zinc-blende BP, Cu substitutional on B by hybrid DFT (HSE06) -> shortest Cu–P bond length, q = +1 2.13 angstrom, displacement of Cu from the lattice site in charge state +1 0.11 angstrom, shortest Cu–P bond length, q = 0 2.11 angstrom, displacement of Cu from the lattice site in charge state 0 0.08 angstrom, shortest Cu–P bond length, q = -1 2.11 angstrom, displacement of Cu from the lattice site in charge state -1 0.06 angstrom